* monoclinic ZrO2 in P21/c, Ni on Zr's site, charge -2, spin 1, about C1 symmetry: r2SCAN on HSE06 geometries sum of Ni atomic spin populations 1.70 electrons, sum of O atomic spin populations 0.27 electrons, sum of Zr atomic spin populations 0.02 electrons